Simulation summary

formula  symmetry  method  energy of formation [eV/atom]
K4BeO3  P-1  DFT-r2SCAN  -1.72
CsBeI3  C2/m  r2SCAN+rVV10  -1.15